Simulation summary

1. Cd4HgS3Se2 in Imm2: PET-OMat-S+D3(BJ) (machine-learned potential) cell volume per atom 26.7 Å³ per atom